{"compound": "gas-phase electron-impact dissociative ionization e + HfF2(OH)2 → HfF2(OH)⁺ + OH + 2e", "method": "B2GP-PLYP-D3(BJ)//ωB97X-D3(BJ)", "remark": "not checked against measurements", "thermochemical threshold energy at 0 K [eV]": 13.21}
{"compound": "amorphous In-Ga oxide (In:Ga = 1:5)", "system": "O atom (neighbours Ga at 1.84 Å (which has 4 O), Ga at 1.88 Å (3 O), In at 2.14 Å (5 O); 2.81 Å from the defect) at interstitial H (charge -1; as H on metal; nearest metals Ga at 1.5 Å, Ga at 2.8 Å, Ga at 3.1 Å, Ga at 3.3 Å and In at 3.4 Å)", "method": "LAK ΔSCF on r2SCAN geometries", "remark": "not checked against measurements; a learned potential made the glass; usually not the lowest form at this charge; without the cell's charged background, about 0.2 eV higher per unit of positive charge", "core-level O 1s binding-energy shift (relative to its element's mean in the defect-free film) [eV]": -0.08}